Computed values

HSE06 hybrid DFT gives PuGdO₄ (space group I4₁/amd) a computed lowest direct bandgap of 1.55 eV.